Simulation summary

When a Co atom occupying a Hf lattice site in HfZrO$_4$ (HZO) (Pc, #7) (polar orthorhombic phase, Hf and Zr in alternate (001) planes, charge 0, spin 5/2, about C1 symmetry, nucleus: Co with 6 O at 1.96 to 2.09 Å, part of the defect and with the most spin) is calculated with HSE06 (remark: a lower, rearranged state exists), the net spin within the atom's Voronoi cell is 3.212 electrons, the integrated s spin density inside the atomic PAW sphere is -0.003 electrons, the integrated p spin density inside the atomic PAW sphere is 0.004 electrons and the integrated d spin density inside the atomic PAW sphere is 3.172 electrons.
We ran HSE06 + transition-state theory with r2SCAN prefactors on hydrogen interstitial (H_i) in a-In-Hf-Zn-O with In:Hf:Zn = 3:1:2 (mean over samples) (remark: a learned potential made the glass; the activation energy is too high, to judge by measurements on In-Ga-Zn oxides) and found that its defect diffusivity at 100 °C in charge state +1, as log10(D in cm²/s) is -18.7, its defect diffusivity at 200 °C in charge state +1, as log10(D in cm²/s) is -15.0, its defect diffusivity at 300 °C in charge state +1, as log10(D in cm²/s) is -12.7 and its defect diffusivity at 400 °C in charge state +1, as log10(D in cm²/s) is -11.1.
When a Na atom occupying a Si lattice site in Si$_2$CN$_4$ (silicon carbodiimide nitride) (Aea2, #41) is calculated with G0W0@r2SCAN + r2SCAN relaxation energies (remark: an unsure finite-size correction; the host's gap may be too narrow; not converged with the cell's size; not checked against measurements), the (3-/2-) charge transition level above the VBM is 3.03 eV.
When the reaction 1/2 H2(g) → H(surface) on H-covered Au(100) at a coverage of 23.8 H atoms/nm², starting from the clean surface (surface unit cell of 1.34 nm²) is calculated with RPBE//r2SCAN+rVV10 (remark: r2SCAN+rVV10 missed its lab check; a rebuilt layer, which a real surface needn't reach), the mean energy change of the reaction on going from zero to this coverage is 0.40 eV and the mean ΔE$_{rxn}$ from 17.8 nm⁻² up to this coverage is 0.56 eV.
We ran DD-r2SCAN on interstitial F paired with a substitutional Pt impurity in diamond cubic silicon (net spin moment: 0 μB for charge +1, 1 μB for charge 0, metastable defect configuration for charge +1) and found that its (0/+) charge transition level above the VBM is 0.55 eV and its donor ionization energy (0/+) is 0.60 eV.
We ran HSE06 ΔSCF on r2SCAN geometries on F on C's site next to Ge on Si's site in 4H-SiC (P63mc) (4H polytype, charge +1, on the C site with 4 Si at 1.89 Å and the Si site with 4 C at 1.89 to 1.90 Å, atom: Ge with 3 C at 1.95 to 2.05 Å, part of the defect) (remark: such values missed their lab check) and found that its Ge 2p binding energy minus that of germanium substituting for silicon in charge state 0 is -0.12 eV.
We ran r2SCAN+rVV10//rev-vdW-DF2 on the elementary step CH$_2$CCH(CH$_2$)O* + O* → CH$_2$CH(O)CCH* + OH* on Rh(100) (remark: not checked against measurements) and found that its reaction energy with each species adsorbed separately is -0.39 eV.
When the ligand transfer O* + SOF2 → O-SOF* + F*, which hands F to a top Hf atom (originally bonded to 6 O) on bare monoclinic HfO2(-111) (1.31 nm² cell) is calculated with r2SCAN+rVV10, the d_F-Hf (new bond, product) is 1.92 angstrom and the d_S-O (new bond, product) is 1.54 angstrom.
When the 4H polytype of SiC (P6₃mc) in which selenium occupies 1.56% of the silicon sites (7.6×10²⁰ dopants per cm³) (periodic neutral impurity centers of 3m symmetry, pseudo-cubic site with a first shell of 4 C, pristine r2SCAN lattice vectors, non-SOC calculation) is calculated with r2SCAN (remark: not checked against measurements), the calculated E$_C$ − E$_V$ of the undoped host is 2.605 eV.
We ran r2SCAN on Nb migration by the interstitial mechanism in Ti2AlC (P63/mmc) (remark: not checked against measurements) and found that its activation energy for migration within the (001) plane is 0.37 eV, its transition-state solution energy of Nb, highest saddle, vs. elemental bulk Nb is 2.56 eV, its ΔE (true interstitial − most stable form, on a host atom's site) is 0.16 eV and its E$_m$ for the direct interstitial mechanism, solute never residing on a host site is 0.91 eV.
When interstitial H paired with a Ti atom occupying a Si lattice site in β-silicon nitride (net spin moment: 1 μB for charge 0, 0 μB for charge -1, metastable defect configuration for charge 0) is calculated with HSE06 + one-dimensional multiphonon theory (remark: a lower electronic state was found; one vibration describes it poorly; from an extrapolated curve; other routes probably dominate; such values missed their lab check badly, and real capture can be far faster), the hole capture cross section by direct multiphonon emission at 300 K for the defect in charge state -1 is 2.1e-16 cm², the hole capture cross section by direct multiphonon emission at 150 K for the defect in charge state -1 is 4.1e-16 cm², the hole capture cross section by direct multiphonon emission at 450 K for the defect in charge state -1 is 1.4e-16 cm², the hole trapping coefficient at 300 K via direct multiphonon emission, trap charge state -1 prior to capture is 2.4e-09 cm³/s and the E$_a$(σ$_p$) near 300 K, q = -1 before capture is -0.02 eV.
We ran r2SCAN ΔSCF on r2SCAN+rVV10 geometries on a C atom (in C2H5; bonded to 3 H and C) of the adsorbed product of the step ZnEt2 → ZnEt* + Et* on bare InP(110) (coverage 0.68 per nm²) (remark: not checked against measurements; the product may have lower forms) and found that its shift in C 1s core-electron binding energy from that of C bonded to 3 H and C in gas-phase ZnEt2 is -1.13 eV, its initial-state part of the C 1s shift (relative to C bonded to 3 H and C in gaseous ZnEt2) is 0.48 eV and its C 1s CLS, final-state part, vs. C bonded to 3 H and C in ZnEt2(g) is -1.61 eV.
When Sn on Ga's site with added F near the interface of amorphous Al2O3 on amorphous InGaZnO4 (0.6 Å into the amorphous InGaZnO4 from interface 1) is calculated with HSE06 (remark: one site in one model; the passivant doesn't stay bonded at the defect; its depth differs with its charge; not checked against measurements), the reaction energy for defect passivation using F$_2$ molecules as source or sink of atoms, Fermi level at the middle of the amorphous InGaZnO$_4$ band gap (exothermic negative) is -2.10 eV and the defect passivation energy using HF precursor, 1/2 H$_2$ released, mid-gap Fermi level of amorphous InGaZnO$_4$ (negative = energy released) is 0.80 eV.
We ran HSE06 on r2SCAN geometries on an O atom (bonded to 3 In and 1 Zn; 2.93 Å from the defect) at interstitial H (charge -1; as H on metal; nearest metals Zn at 1.7 Å, In at 1.9 Å, In at 2.7 Å, In at 3.3 Å and Ga at 3.3 Å) in In-Ga-Zn oxide (amorphous, 5:1:3 metal atomic ratio) (remark: such values missed their lab check; a learned potential made the glass; usually not the lowest form at this charge) and found that its ¹⁷O quadrupolar coupling constant C_Q is 2.10 MHz.
When a C atom occupying a N lattice site paired with a Be atom occupying a B lattice site in c-boron nitride (lowest-energy configuration for each charge state) is calculated with r2SCAN (remark: not checked against measurements), the minimum principal component of the elastic dipole tensor for q = 0 (positive = expansive) is 5.9 eV, the P$_2$ (q = 0), elastic dipole tensor eigenvalue with P$_1$ ≤ P$_2$ ≤ P$_3$ (positive for expansion) is 14.9 eV and the elastic dipole tensor, max. principal value (q = 0, > 0 for expansion) is 14.9 eV.
When the gas-phase oxidative addition IrCl(CO)2 + CH3OH → IrH(CH3O)Cl(CO)2 is calculated with ωB97X-D3(BJ), the Ir Hirshfeld charge (first reactant) is 0.11 e, the O–H bond length (reacting bond, second reactant) is 0.96 angstrom, the Mayer bond order (MBO) of the reactive O–H bond in the second reactant is 0.98 and the Hirshfeld (stockholder) charge of oxygen in the second reactant is -0.26 e.